DFT results

## HfSSe (R3m, rhombohedral), uniaxial strain ∥ [1-100]: -1.2%
PBE+D3(BJ) results
remark: doubtful: the gap is so narrow that the bands may be crossed or inverted
computed band gap E_g: 0.12 eV